Simulation summary

M06-2X run on tellurobismuthite (dibismuth tritelluride), P = 6 GPa finished: theoretical minimum direct energy gap = 2.775 eV [observed: Bi2Te3 (R-3m) at ambient pressure: smallest direct gap 0.18 eV]
HSE06 run on trigonal Ca3S2Te (P-3m1) finished: theoretical minimum direct energy gap = 2.986 eV
DD-RSH-CAM run on monoclinic GaAlNSb (Cc) finished: theoretical minimum direct energy gap = 1.151 eV
B1WC run on hexagonal Rb2Ga2SiGe (P-6m2), +3% isotropic strain within the (0001) plane finished: theoretical minimum direct energy gap = 0.497 eV
r2SCAN run on In4GaP3As2 (R3m) finished: theoretical minimum direct energy gap = 0.333 eV
r2SCAN run on rock-salt caesium fluoride finished: theoretical minimum direct energy gap = 6.202 eV
HSE06+D3(BJ) run on trigonal Zr2SnS5Se (P3m1), P = 2 GPa finished: theoretical minimum direct energy gap = 1.823 eV
HSE06 run on trigonal SrBaCu2As2 (P-3m1) (remark: doubtful) finished: theoretical minimum direct energy gap = 0.877 eV
PBEsol run on cubic Cs2LiInCl6 (Fm-3m) finished: theoretical minimum direct energy gap = 2.868 eV
r2SCAN run on rhombohedral Li4AgCl5 (R-3m) finished: theoretical minimum direct energy gap = 4.015 eV
HSE06 run on cubic InAl3As4 (P-43m) finished: theoretical minimum direct energy gap = 2.211 eV
evGW@r2SCAN run on tetragonal Sr4ZnS5 (I4/mmm) finished: theoretical minimum direct energy gap = 3.317 eV